DFT results

BaLi₂SiS₄ (I-42m)
functional: PBEsol
bulk modulus B: 45 GPa

LuNa₃F₆ (R3)
functional: PBEsol
theoretical energy gap: 5.71 eV

chalcopyrite InAuTe₂, in the AgInTe₂ lattice
functional: PET-OMat-S (machine-learned potential)
lowest optical phonon frequency at Γ (imaginary shown as negative): 13.38 cm-1

SnCdCl₆ (R-3)
functional: LDA
enthalpy of formation: -1.14 eV atom⁻¹

Y₃GeTe₂ (P-3m1)
functional: AM05
enthalpy of formation: -1.27 eV atom⁻¹

VIr2Zn (P4/mmm)
functional: SCAN
density of electronic states g(E) within roughly 0.2 eV on either side of the Fermi level: 0.692 states/eV per atom
avg. Fermi velocity v_F: 5.275 10⁵ m/s

SrCo2B2N (I4/mmm), at 5 GPa
functional: PET-OMat-S (machine-learned potential)
lowest optical phonon frequency at Γ (imaginary shown as negative): 156.3 cm-1

ordered Cd₀.₅Zn₀.₅Te (Pmm2), (001)-plane biaxial strain: +2%, cell clamped out of plane
functional: HSE06
theoretical minimum direct energy gap: 1.592 eV
ΔE vs. the undeformed cell: 7.141 meV/atom
average in-plane stress (σ_xx + σ_yy)/2 (tensile > 0): 1.708 GPa

CuAu-I ordered In₀.₅Ga₀.₅As (P-4m2), uniaxially strained by +2% along [001]
functional: SCAN+rVV10
ΔE vs. the undeformed cell: 2.586 meV/atom
uniaxial tensile stress (negative in compression): 1.250 GPa

ZnCuAgSiSe₄ (I-4), +1% (100) biaxial strain
functional: r2SCAN
volume: 22.8 Å³ per atom

Cd₄MgS₂Se₃ (R3m), uniaxially strained by -4.5% along [0001]
functional: LDA
ΔE vs. the undeformed cell: 10.45 meV/atom
uniaxial tensile stress (negative in compression): -2.767 GPa

RuLaBa₂O₆ (R-3), uniaxially strained by -2% along [11-20]
functional: PBEsol+DMFT
remark: not the ground state
largest local d moment surviving at long times in the paramagnet: 2.388 μB
largest equal-time local magnetic moment of any d shell: 2.699 μB

ordered AuBr₀.₅I₀.₅ (P-42₁m), uniaxially strained by +0.5% along [110]
functional: GW (G0W0@HSE06)
theoretical minimum direct energy gap: 2.830 eV

Mg5PdIn (P4/mmm)
functional: HSE06
lowest optical phonon frequency at Γ (imaginary shown as negative): 95.24 cm-1

NiAs-type aluminum arsenide
functional: SCAN
density of electronic states g(E) within roughly 0.2 eV on either side of the Fermi level: 0.163 states/eV per atom
avg. Fermi velocity v_F: 7.405 10⁵ m/s
ΔE relative to the ZB phase: 303.9 meV/atom

NbTiHfN₃ (I4mm), P = 1.5 GPa
functional: LDA
theoretical energy gap: 0.00 eV

AgCd2InSe4 (I-42m)
functional: r2SCAN
enthalpy of formation: -0.65 eV atom⁻¹

hcp barium (P6₃/mmc), hexagonal close-packed starting structure
functional: PET-OMAD-S (machine-learned potential)
θ_D from elastic constants: 89.79 K
experiment: Ba (Im-3m): Debye temperature 110.5 K (0 K)

TaBa₂O₄ (I4/mmm), P = 6 GPa
functional: HSE06
remark: without LO-TO splitting
highest optical phonon frequency at Γ: 596 cm-1

Ni₁₀CrV (C2/m)
functional: PBEsol
theoretical density: 9.054 g/cm^3
average distance from each atom to its closest neighbor: 2.434 angstrom
cell parameter a: 6.960 angstrom
unit-cell edge length b: 7.001 angstrom
lattice parameter c: 5.477 angstrom
conventional-cell β: 108.5 deg

Ni₃Sr₂P₄ (P-4m2)
functional: PBEsol
enthalpy of formation: -0.82 eV atom⁻¹

Ag₂TeI₄ (I4/m), +1.6% (100) biaxial strain
functional: MACE-MPA-0 (machine-learned potential)
lowest optical phonon frequency at Γ (imaginary shown as negative): 30.13 cm-1

Au5In (P-6m2)
functional: PBEsol
density of electronic states g(E) within roughly 0.2 eV on either side of the Fermi level: 0.294 states/eV per atom
directionally averaged bare plasma frequency: 7.520 eV
ω_p (basal plane): 7.232 eV
c-axis unscreened plasma energy: 8.067 eV
ρ × λ (directional average): 10.58 10⁻¹⁶ Ω m²
(ρλ)_ab: 10.60 10⁻¹⁶ Ω m²

InAg₃ (P-6m2), in the Ag₃Al lattice
functional: N12-SX
density of electronic states g(E) within roughly 0.2 eV on either side of the Fermi level: 0.154 states/eV per atom
avg. Fermi velocity v_F: 14.29 10⁵ m/s